Task: estimate the HSE06//r²SCAN+rVV10 result for a single Ir adatom on monolayer WSe2 (remark: the same calculation in r2SCAN+rVV10 missed its lab check on barriers).
Answer: hopping barrier along the easiest diffusion direction 0.940 eV

Task: estimate the PBEsol result for a single W adatom on Cu(111) with Mo in a quarter of its top layer (remark: not checked against measurements; the adatom is metastable, as it's lower once it enters or rearranges the surface; it may sink or react before it hops; the adatom is partly embedded, or the surface buckles under it; the added element's arrangement is assumed).
Answer: hopping barrier along the easiest diffusion direction 0.238 eV and E<sub>a</sub> for exchange with a surface atom 0.666 eV

Q: What does PBEsol give for a Si adatom on Pd(111) (remark: the same calculation in r2SCAN+rVV10 missed its lab check on barriers)?
A: The hopping barrier along the easiest diffusion direction is 0.253 eV.

Task: estimate the RPBE result for a lone In ad-atom directly on ZrN(100), with no layer in between (remark: the same calculation in r2SCAN+rVV10 missed its lab check on barriers; the program warned about an electronic state).
Answer: hopping barrier along the easiest diffusion direction 0.468 eV

Q: What does r²SCAN+rVV10 give for a P adatom on Ni(100) (remark: this method missed its lab check on barriers)?
A: The hopping barrier along the easiest diffusion direction is 1.304 eV.

Task: estimate the PBEsol result for a Zr adatom on Mo(211) (remark: the same calculation in r2SCAN+rVV10 missed its lab check on barriers).
Answer: hopping barrier along the easiest diffusion direction 0.413 eV, activation energy for adatom hopping in the second easiest direction 2.482 eV and E<sub>a</sub> for exchange with a surface atom 1.480 eV

Task: estimate the HSE06//r²SCAN+rVV10 result for a lone Co ad-atom directly on GaAs(110), with no layer in between (remark: the same calculation in r2SCAN+rVV10 missed its lab check on barriers; the adatom is metastable, as it's lower once it enters or rearranges the surface; it may sink or react before it hops; it lies within the top layers, so is no ordinary adatom).
Answer: hopping barrier along the easiest diffusion direction 0.384 eV

Task: estimate the PBEsol result for a Sb adatom on Rh(111) (remark: the same calculation in r2SCAN+rVV10 missed its lab check on barriers).
Answer: hopping barrier along the easiest diffusion direction 0.214 eV